At the LAK on r²SCAN geometries level, an In atom (bonded to 6 O; 3.71 Å from the defect) at interstitial H (charge -1; as a hydroxyl; nearest metals Zn at 2.5 Å, In at 2.7 Å, In at 2.9 Å, In at 2.9 Å and In at 3.1 Å) in non-crystalline In-Zn oxide of metal composition In:Zn = 5:1 (remark: such values missed their lab check, which had only other elements; a learned potential made the glass; it may ionize in a larger cell; metals trap two of the electrons, and in HSE06 such forms are almost never as stable as charge +1; includes a lasting rearrangement of the glass) shows a C_Q (e²qQ/h) of ¹¹⁵In of 228 MHz. According to r²SCAN with a full core hole, an O atom (neighbours In at 2.05 Å (which has 5 O), In at 2.10 Å (5 O), In at 2.11 Å (6 O)) in amorphous phase of In-Ga-Zn-O with 10:1:1 cation stoichiometry (defect-free, quenched sample 5, 1 eV broadening, energy scale calibrated to ZnO's measured peak) (remark: such values missed their lab check; a learned potential made the glass) has a rising-edge energy at 0.25 Mb in the O K-edge absorption spectrum of 531.36 eV, a centroid energy of the O K-edge absorption spectrum between 528 and 548 eV of 537.99 eV, an O K-edge NEXAFS peak position (1st of 3) of 534.7 eV, an O K-edge photoabsorption peak location (no. 2 of 3) of 537.6 eV and an O K-edge XANES peak position (peak 3 of 3) of 540.1 eV. At the rev-vdW-DF2 level, interstitially dissolved oxygen just under the stepped (10-15) face of ruthenium (the most weakly bound atom of an adsorbed layer of 14.8 O atoms/nm² (15 per cell), with the others left on the surface, most stable site up to 2.15 Å deep) shows a height of the oxygen atom over the uppermost atoms of the pristine surface of -0.89 angstrom, a minimum O–Ru interatomic distance of 1.97 angstrom, a nearest-neighbor O–O distance between this atom and the rest of the layer of 2.63 angstrom and an O Bader charge of -0.88 e. According to DD-r²SCAN, N on C's site next to interstitial N in 4H-SiC in P63mc (on the hexagonal site of C, net spin 1 μB at charge +1 and 0 μB at charge 0, in a metastable form at charge +1) (remark: such barriers missed their lab check, and real ones can be far lower) has a classical hole capture barrier at charge 0 from the configuration coordinate diagram of 0.01 eV and a Marcus hole-capture barrier, q = 0 of 0.01 eV. At the r²SCAN+rVV10 level, the reaction Si-O + H2 → Si-H + H-O of one molecule with one Si-O bond in bond-switching model of amorphous SiO2 at normal density (at one 1.62 Å bond picked as typical, with the attacked Si bonded to 4 O, and the leaving O to 2 Si at an angle of 127° to the bond, at the transition state) (remark: the glass is a bond-switching model) shows a magnitude of the imaginary frequency with all other glass atoms fixed of 853 cm-1, a Si(attacked)–O(leaving) distance of 1.85 angstrom, a separation between the Si under attack and the incoming molecule's attacking H of 1.67 angstrom, a H(attacking)–H(transferred) distance of 1.20 angstrom and a distance between the leaving O and the transferred H of 1.10 angstrom. At the LDA on r²SCAN+rVV10 geometries level, a Pca2_1 ZrO2 (011) slab in vacuum (12 cation layers) (polar axis c, with 1 × (F⁻ added on the positive face and O replaced by F on the negative face) per 38 Å² cell) (remark: not checked against measurements; the bare film is only metastable) shows a reaction energy per pair of surface charges added to the bare film, consuming HF and releasing H2O (negative = favorable) of -4.763 eV. At the ωB97X-V level, the proton-transfer transition state of the gas-phase ligand exchange ReCl5 + (CH3)3CNH2 → Re((CH3)3CNH)Cl4 + HCl (triplet path) shows an interatomic distance R(H-Cl) of the incipient bond of 1.42 angstrom and a Mayer's bond order for the nascent hydrogen-chlorine bond of 0.68. According to DFT-LDA, polar Pca2₁ ZrO2 with cation-site fractions of 6.25% Sc and 3.12% W (stress-free, one quasi-random Zr29Sc2WO64 cell) (remark: not checked against measurements) has a mean optical dielectric constant of 5.56. According to DD-r²SCAN, the barium–vacancy complex (Ba_Hf–V_O) in monoclinic HfO2 (on the O site with 3 Hf neighbours at a mean 2.08 Å, net spin 1 μB at charge +1 and 0 μB at charge 0) (remark: one charge is never the lowest (negative U)) has a mass-weighted structural difference ΔQ = (Σ m_i ΔR_i²)^½ between charge states +1 and 0 of 3.01 amu^½ Å and a max. atomic displacement, +1/0 of 0.29 angstrom. At the HSE06 on r²SCAN geometries level, a Ga atom (bonded to 5 O; 3.29 Å from the defect) at two interstitial H from a split H2 (charge 0; as one H on metal and a hydroxyl; the metals nearest to either H are Zn at 1.7 Å, Zn at 1.8 Å, Zn at 2.2 Å, In at 2.6 Å and In at 2.8 Å) in amorphous phase of In-Ga-Zn-O with 2:1:3 cation stoichiometry (remark: such values missed their lab check; a learned potential made the glass) shows a ⁷¹Ga C_Q of -10.2 MHz. At the BEEF-vdW on rev-vdW-DF2 geometries level, an ordered monolayer of the aminosilane C16H37NSi (O-H* + R-SiMe2(NMe2) → O-SiMe2R* + HNMe2, R = dodecyl) on Si(111), with one OH on each top Si atom (remark: not checked against measurements; a small difference, which magnifies errors; at one density or more, includes a rearrangement of the surface) shows an energy change per molecule added on taking the packing density from 2.61 to 3.13 per nm² (negative if energy is released) of 1.5 eV. According to rev-vdW-DF2, the band of the bend of OH bonded to Ga and In (the lower in wavenumber of 2 such; one mode per cell) at the reacting site before the step O-H* + Si2Cl6 → O-Si(SiCl3)Cl2* + HCl (SiCl3 = trichlorosilyl) on a-InGaZnO4 terminated by OH at an areal density of 6.9 nm⁻² (1.2 nm² cell) (remark: such values missed their lab check in r2SCAN+rVV10; one small patch, and a learned potential made the glass; less sure, as it couples to atoms that were held) has a harmonic vibrational wavenumber ν̃ of 393 cm-1. At the HSE06 + transition-state theory with r²SCAN prefactors level, interstitial H in amorphous In-Zn oxide (In:Zn = 1:2) (156-atom sample no. 6) (remark: a learned potential made the glass; the activation energy is too high, to judge by measurements) shows a defect diffusivity at 100 °C in charge state +1, as log10(D in cm²/s) of -16.4, a defect diffusivity at 200 °C in charge state +1, as log10(D in cm²/s) of -13.1, a defect diffusivity at 300 °C in charge state +1, as log10(D in cm²/s) of -10.9 and a defect diffusivity at 400 °C in charge state +1, as log10(D in cm²/s) of -9.3. At the r²SCAN+rVV10 level, a 4-atom Zn cluster on bare β-Si3N4(0001) (lowest flat-lying form) (remark: the surface is metastable, as it has a lower form) shows a minimum intra-cluster Zn-Zn bond length of 2.40 angstrom, a shortest distance to a surface N atom of 1.94 angstrom, a cluster net charge from Bader analysis of 1.50 e, a μ_spin(cluster), Hirshfeld of 0.0 Bohr magnetons and a metal–support adhesion energy of the whole cluster, with the free cluster held in its adsorbed shape (positive if bound) of 7.69 eV. At the rev-vdW-DF2 on r²SCAN+rVV10 geometries level, the reaction Si-CH3 + CH3OH → Si-OCH3 + CH4 of one molecule with one Si-CH3 bond in porous OSG (SiCOH) with CH3/Si = 2/3 (Si27C18O45H54 cell) (at one 1.84 Å bond picked as typical, with the attacked Si bonded to 3 O and 1 C, and the leaving C to 3 H and 1 Si at angles of 111°, 111° and 111° to the bond) (remark: not checked against measurements; the glass is a bond-switching model) shows an E(pre-reaction complex) − E(empty glass) − E(free molecule) of -0.45 eV. According to r²SCAN on HSE06 geometries, the nitrogen–vacancy complex (N_O–V_O) in zircon-type ZrSiO4 (charge 0, spin 1/2, about Cs symmetry, nucleus: O with 1 Si at 1.63 Å and 2 Zr at 2.16 to 2.24 Å, 3.54 Å from the atom with the most spin, mean of 2 alike) (remark: this charge is never the stable one) has a quadrupolar coupling constant χ of oxygen-17 of -2.35 MHz and a spin-up minus spin-down electron count in the atom's Voronoi cell of 0.029 electrons. At the r2SCAN meta-GGA level, the beryllium–hydrogen complex (Be_Ga–H_i) in CuAu-I ordered In0.5Ga0.5As (In and Ga in alternate (001) planes (the real alloy is mostly random), charge 0, Cs symmetry, local vibrational mode: the 5th highest of 6, a bend or wag of H across its bonds to As and Be) (remark: the cell may be too small) shows a deuterium isotopic shift Δν in the harmonic approximation (D substituted for the defect H) of -110.0 cm-1 and a harmonic isotopic frequency ratio ω_H/ω_D (D substituted for the H atom of the defect) of 1.360. According to PBE0-D3(BJ) on r²SCAN+rVV10 geometries, the reaction Hf-O + H2S → Hf-SH + H-O of one molecule with one Hf-O bond in HfSiO4 in the amorphous state (at one 2.09 Å bond picked for a low transition state, with the attacked Hf bonded to 6 O, and the leaving O to 3 Hf at angles of 97° and 151° to the bond) (remark: the same calculation in r2SCAN+rVV10 missed its lab check on reaction energies; a learned potential made the glass; other bonds change too; the search is unsure in glasses with a metal; the attacked bond doesn't fully break) has an E(product) − E(empty glass) − E(free molecule) of -0.44 eV. According to r²SCAN+rVV10//rev-vdW-DF2, the surface reaction BH3_ads → BH2_ads + H_ads on Ir(111) with 21.3 × 10¹⁴ cm⁻² of preadsorbed B (1.03 nm² cell) (remark: the same calculation in rev-vdW-DF2 missed its lab check on clean surfaces' barriers; the surface itself rearranges; the layer rearranges into a higher form than its reference, and a lower one may exist; the search may have missed a lower arrangement of the layer) has a forward barrier E_a,fwd, referenced to the adsorbed reactant of 0.34 eV, a reverse barrier referenced to the products adsorbed separately of 1.18 eV and a transition-state energy referenced to the vapor-phase reactant of -2.21 eV. At the r²SCAN+rVV10 level, a wurtzite Al0.67Sc0.33N(0001) film sandwiched between Ti-terminated TiN(111) electrodes under short-circuit conditions (8 cation planes thick, ordered alloy with zigzag chains of the rarer cation, rock-salt TiN strained to fit the film, abrupt single-domain model, with 1/3 N removed and 1/3 O added for each outermost cation at its top interface, polarized away from the top interface, at the interface that the polarization points away from) (remark: not checked against measurements; the electrode is strained by up to 5.6%) shows a number of contacts per unit area between film N and electrode Ti atoms of 21.7 per nm², a shortest N(film)–Ti(electrode) distance of 2.30 angstrom, an average N–Ti contact length (N in the film, Ti in the electrode) of 2.36 angstrom, a number of contacts per unit area between film O and electrode Ti atoms of 3.6 per nm², a shortest O(film)–Ti(electrode) distance of 2.40 angstrom and an average O–Ti contact length (O in the film, Ti in the electrode) of 2.40 angstrom. According to r2SCAN meta-GGA, Zr at the Rh(111)/β-Si3N4(0001) coincidence interface (one solute atom per 1.56 nm², matched at 25:3 surface cells, rotated by 30°, Si3N4 strained by 2% and 2%) (remark: not checked against measurements; an idealized interface, with no sites tried inside the Si3N4; the host has moments that may be an artifact; the fracture surfaces are metastable; includes a transfer of charge that parted faces wouldn't have) has a ΔE_seg (free surface) for a solute moving from a bulk Rh substitutional site onto the Si3N4 fracture surface, negative if bound of 0.02 eV. At the r²SCAN+rVV10 level, AlN in the flat-layer P6_3/mmc-type hexagonal structure (planarity imposed), with Ga on 4.17% and Gd on 4.17% of cation sites (stress-free, one quasi-random Al44Ga2Gd2N48 cell) (remark: not checked against measurements) shows a relative energy with respect to the wurtzite phase of 246.0 meV per formula unit. At the HSE06 on r²SCAN geometries level, an In atom (neighbours O at 2.04, 2.10, 2.11 and 2.14 Å; nearest metal Ga at 3.38 Å; 4.35 Å from the defect) at an O vacancy (charge +1; the missing O was bonded to 2 In and 1 Ga; nearest metals In at 2.0 Å, Ga at 2.0 Å, In at 2.0 Å, In at 3.5 Å and In at 3.9 Å) in non-crystalline In-Ga oxide of metal composition In:Ga = 2:1 (remark: not checked against measurements; a learned potential made the glass; the structure isn't a minimum in HSE06; it may ionize in a larger cell; this method's Ga and In couplings were 30 to 70% too small in two measured radicals; the isotropic part lacks core polarization; this form is never the stable one in HSE06) shows a ¹¹⁵In isotropic hyperfine coupling constant of 111 MHz, a principal ¹¹⁵In hyperfine coupling constant of least magnitude of 110 MHz, a ¹¹⁵In hyperfine coupling tensor principal component (intermediate in magnitude) of 110 MHz and a largest-magnitude principal value of the ¹¹⁵In hyperfine tensor of 113 MHz. At the DD-RSH-CAM level, chlorine incorporated on the sulfur sublattice (Cl_S) in stibnite Sb2S3 in Pnma (on the 4c site with 3 Sb neighbours at a mean 2.75 Å) (remark: this method missed its lab check) shows a maximum stable charge state of 1 e and a lowest stable defect charge state of -1 e. According to r²SCAN on HSE06 geometries, Si on Al's site next to a vacancy of N in wurtzite AlN in P63mc (charge +1, spin 1/2, about Cs symmetry, nucleus: N with 1 Si at 1.79 Å and 3 Al at 1.92 to 1.95 Å, 1.79 Å from the atom with the most spin, mean of 2 alike) (remark: in a test radical the isotropic part was over 25% off the all-electron value) has an a_iso(¹⁴N) of 15.5 MHz and a ¹⁴N dipolar HFCC A_dip (A∥ = A_iso + 2A_dip) of 2.11 MHz. At the LAK on r²SCAN geometries level, an O atom (bonded to 2 Ga and 1 Zn; 3.72 Å from the defect) at interstitial H (charge +1; as a hydroxyl; nearest metals Ga at 2.4 Å, Zn at 2.6 Å, Ga at 2.7 Å, Zn at 2.9 Å and Ga at 3.1 Å) in non-crystalline Ga-Zn oxide of metal composition Ga:Zn = 1:1 (remark: such values missed their lab check; a learned potential made the glass) shows an electric quadrupole coupling constant C_Q of the O-17 nucleus of 4.59 MHz. At the PBEsol on r²SCAN geometries level, La on Ta's site in amorphous Ni50Ta50 (mean over sites) (remark: not checked against measurements; a learned potential made the glass; only 2 sites gave a value) shows a site-substitution energy against elemental bulk La and Ta of 2.32 eV. At the PBEsol ΔSCF on r²SCAN+rVV10 geometries level, a surface Ti atom (bonded to 5 N, and to Cl of the adsorbate; 0.1 Å below the adsorbate-free surface's top heavy atom; one of 3 alike) beside reacted SiMeCl3 (split into CH3Cl2Si (on Ti) and Cl (on Ti)) on bare TiN(100) surface (coverage 0.86 per nm²) (remark: its lab check passed, but had no case like this; its calibration, in a metal, may not carry over; other products may be lower) shows a BE(Ti 2p3/2) relative to the Fermi edge with single-line experimental calibration of 454.95 eV. At the HSE06-D3(BJ)//r²SCAN+rVV10 level, the reaction O-AlMe(OiPr)* + O → O-Al(OiPr)(CH2)* + OH (hydrogen abstraction by a radical; following O-H* + AlMe2(OiPr) → O-AlMe(OiPr)* + CH4; the grafted Al is bonded to one O and one OH of the surface) on hydroxylated α-Al2O3(0001), with 15.3 bridging OH per nm² (1.37 nm² cell) shows a calculated thin-slab band gap including surface states before the reaction of 5.50 eV, a vacuum-aligned highest occupied eigenvalue of the initial slab of -6.43 eV, an E_LUMO − E_vac of the slab before reaction of -0.92 eV, a calculated electronic gap of the thin slab model with its surface states following the reaction and release of any volatile product of 3.77 eV, a position of the slab's highest filled level on the vacuum scale following the reaction and release of any volatile product of -5.64 eV and a vacuum-aligned lowest empty level of the slab after reaction and purge of any gaseous product of -1.87 eV. According to ωB97M-V//ωB97X-D3(BJ) (ωB97X-V for some structures), Ni(tmeda)Cl2 + OH → Ni(CH3N(CH2)CH2CH2N(CH3)CH3)Cl2 + H2O (gas-phase abstraction) (tmeda: tetramethylethylenediamine) (remark: spin-contaminated) has a κ_Eckart (highest TS, 100 °C) of 3.3, a κ_Eckart (highest TS, 200 °C) of 2, a κ_Eckart (highest TS, 300 °C) of 1.6 and a κ_Eckart (highest TS, 400 °C) of 1.4. At the RPBE//r²SCAN+rVV10 level, the reaction GeH4(g) + Cl* → GeH3* + HCl(g) (exchange with a surface group; the two bonds swap partners) at a surface Ge atom on Ge(001)-(2×1):Cl (2.56 nm² cell) (remark: not checked against measurements) shows a forward reaction barrier from the adsorbed state of 1.86 eV, a ΔE_TS with reactants at infinite separation as reference of 2.06 eV, a reverse activation energy from the adsorbed products of 1.27 eV and an energetic span of the reaction path, desorption included (largest rise from any state to a later one) of 2.06 eV. At the HSE06 hybrid DFT level, Ag on Hf's site in HfZrO4 in Pc (polar orthorhombic phase, Hf and Zr in alternate (001) planes, charge 0, spin 1/2, about C1 symmetry, nucleus: O with 1 Ag at 2.06 Å, 2 Zr at 2.15 to 2.31 Å and 1 Hf at 2.19 Å, 2.64 Å from the atom with the most spin) shows a spin-up minus spin-down p occupation in the atom's PAW sphere of 0.014 electrons.